First-principles data

Calculations on La(ClO2)(SO4) (P-1) (spin polarization neglected) with r2SCAN+rVV10 yield a formation energy of -1.81 eV per atom. With r²SCAN, we obtain for CoNi2Ge2 (Cmcm) a formation energy of -0.15 eV per atom. Calculations on Zr3TaRe6Zn2 (P3m1) with r²SCAN yield a formation energy of -0.33 eV per atom. Calculations on ZnScO (P-3) with r²SCAN yield a formation energy of -2.17 eV per atom.